Computed values

optB86b-vdW run on t-BaSnF4 finished: crystal density = 5.35 g/cm³, E_hull (compound itself excluded from the hull) = -29 meV per atom; vs expt.: density 5.15 g/cm³ (tetragonal, X-ray density)
r2SCAN run on Mn3CuP2 in P-4m2, #115 finished: crystal density = 5.38 g/cm³, cohesive energy (E_coh) = 3.80 eV per atom, N(EF) = 0.337 per eV per atom
r2SCAN run on half-Heusler TiPtSn finished: crystal density = 10.14 g/cm³, E_hull (compound itself excluded from the hull) = -263 meV per atom, cohesive energy (E_coh) = 5.48 eV per atom
PBE run on RbY2F7 in Fd-3m, #227 finished: crystal density = 3.85 g/cm³, E_hull (compound itself excluded from the hull) = 32 meV per atom, cohesive energy (E_coh) = 5.58 eV per atom
r2SCAN run on Heusler Co2TiAl in Fm-3m, #225 finished: crystal density = 6.49 g/cm³, E_hull (compound itself excluded from the hull) = -86 meV per atom, cohesive energy (E_coh) = 5.04 eV per atom, N(EF) = 0.25 per eV per atom
r2SCAN run on BaPdBi in Pnma, #62 finished: crystal density = 8.68 g/cm³, E_hull (compound itself excluded from the hull) = 49 meV per atom, cohesive energy (E_coh) = 3.61 eV per atom, N(EF) = 0.80 per eV per atom
PBE run on CrFeB8 in P21, #4 finished: crystal density = 4.42 g/cm³, E_hull (compound itself excluded from the hull) = 16 meV per atom, cohesive energy (E_coh) = 6.13 eV per atom, N(EF) = 0.16 per eV per atom
PBE run on LaBC3 in Pbam finished: crystal density = 5.40 g/cm³, E_hull (compound itself excluded from the hull) = 5 meV per atom, cohesive energy (E_coh) = 7.08 eV per atom, N(EF) = 0.25 per eV per atom
PBE run on BaHF3 in Pna21, #33 finished: crystal density = 3.91 g/cm³, E_hull (compound itself excluded from the hull) = 26 meV per atom, cohesive energy (E_coh) = 4.51 eV per atom; vs expt.: BaHF3 (phase not stated): density 4.603 g/cm³
r²SCAN+D4 run on Ag2CO3 in P21/m finished: crystal density = 6.25 g/cm³, E_hull (compound itself excluded from the hull) = -87 meV per atom; vs expt.: density 6.077 g/cm³ (given as specific gravity)
r2SCAN run on Na3TaO4 in P2/c, #13 finished: crystal density = 5.42 g/cm³, E_hull (compound itself excluded from the hull) = -95 meV per atom, cohesive energy (E_coh) = 5.33 eV per atom
r²SCAN+U run on ZnFeBTe4O12 in I212121, #24 finished: crystal density = 4.74 g/cm³
r²SCAN+D4 run on Ta2Mo2O11 in R-3m, #166 finished: crystal density = 5.23 g/cm³, E_hull (compound itself excluded from the hull) = 1 meV per atom
PBE run on vacancy-ordered double perovskite Rb2SnCl6 finished: crystal density = 2.93 g/cm³, E_hull (compound itself excluded from the hull) = -98 meV per atom, cohesive energy (E_coh) = 3.01 eV per atom
r²SCAN+rVV10 run on orthorhombic PdSe2 finished: crystal density = 6.69 g/cm³, E_hull (compound itself excluded from the hull) = 9 meV per atom, cohesive energy (E_coh) = 3.60 eV per atom, N(EF) = 0.04 per eV per atom; vs expt.: density 6.77 g/cm³ (distorted pyrite-type orthorhombic)
r2SCAN run on Tm2Ir3Cu in P63/mmc, #194 finished: crystal density = 15.95 g/cm³, N(EF) = 0.84 per eV per atom
r2SCAN run on BaZnSi in P4/nmm, #129 finished: crystal density = 4.98 g/cm³, E_hull (compound itself excluded from the hull) = 57 meV per atom, cohesive energy (E_coh) = 3.13 eV per atom, N(EF) = 0.11 per eV per atom
r²SCAN+rVV10 run on Zr3N3SCl in R-3m finished: crystal density = 5.12 g/cm³, E_hull (compound itself excluded from the hull) = 7 meV per atom, cohesive energy (E_coh) = 6.68 eV per atom
r2SCAN run on double perovskite LiBa2ReO6 finished: crystal density = 6.99 g/cm³, E_hull (compound itself excluded from the hull) = -90 meV per atom, cohesive energy (E_coh) = 5.62 eV per atom
r2SCAN run on TcMn2 in Cmcm finished: crystal density = 8.22 g/cm³, cohesive energy (E_coh) = 4.24 eV per atom, N(EF) = 0.606 per eV per atom
r2SCAN run on Li5Mn2NbO8 in I4/m, #87 finished: crystal density = 4.23 g/cm³, E_hull (compound itself excluded from the hull) = 91 meV per atom, cohesive energy (E_coh) = 5.04 eV per atom
optB86b-vdW run on Rb2MgSbI in P4/nmm, #129, nonmagnetic calculation finished: crystal density = 3.76 g/cm³
r2SCAN run on CaPd2Ge2 in P4/nmm, #129 finished: crystal density = 7.04 g/cm³, cohesive energy (E_coh) = 4.31 eV per atom, N(EF) = 0.45 per eV per atom
r²SCAN+rVV10 run on defect chalcopyrite CdGa2S4 in I-4, #82 finished: crystal density = 4.03 g/cm³, cohesive energy (E_coh) = 3.66 eV per atom; vs expt.: density 4.03 g/cm³ (defect chalcopyrite)
r²SCAN+rVV10 run on BaAgF4 in I4/mcm, #140 finished: crystal density = 5.13 g/cm³, E_hull (compound itself excluded from the hull) = 1 meV per atom, cohesive energy (E_coh) = 4.27 eV per atom
r²SCAN+rVV10 run on PbThF6 in Pmma finished: crystal density = 8.41 g/cm³, E_hull (compound itself excluded from the hull) = -30 meV per atom, cohesive energy (E_coh) = 5.64 eV per atom
r²SCAN+rVV10 run on Mg2Mn2P2O in I4/mmm finished: crystal density = 3.66 g/cm³, E_hull (compound itself excluded from the hull) = 136 meV per atom, cohesive energy (E_coh) = 4.13 eV per atom
r2SCAN run on Sr2CrN3 in P-1, #2 finished: crystal density = 4.79 g/cm³, E_hull (compound itself excluded from the hull) = -35 meV per atom, cohesive energy (E_coh) = 4.67 eV per atom
r2SCAN run on Li7Si2NO10 in Cm, #8 finished: crystal density = 2.49 g/cm³, E_hull (compound itself excluded from the hull) = 69 meV per atom, cohesive energy (E_coh) = 4.83 eV per atom
r2SCAN run on CsIr2As2 in I4/mmm, #139 finished: crystal density = 9.19 g/cm³, cohesive energy (E_coh) = 4.70 eV per atom, N(EF) = 0.25 per eV per atom
r²SCAN+rVV10 run on BiInTe3 in P3m1 finished: crystal density = 6.45 g/cm³, E_hull (compound itself excluded from the hull) = 30 meV per atom, cohesive energy (E_coh) = 2.85 eV per atom
r2SCAN run on KNi2P2 in Cmcm finished: crystal density = 3.84 g/cm³, E_hull (compound itself excluded from the hull) = -59 meV per atom, cohesive energy (E_coh) = 3.99 eV per atom, N(EF) = 0.271 per eV per atom